Simulation summary

* gillespite-type BaCrSi4O10: r2SCAN+U net moment 0.00 μB per atom
* Li3UO4 [I4/mmm]: r2SCAN+U net moment 0.00 μB per atom
* SrWF6 [P-1]: r2SCAN+U net moment 0.00 μB per atom
* Mo2S3 [P2_1/m]: r2SCAN meta-GGA net moment 0.03 μB per atom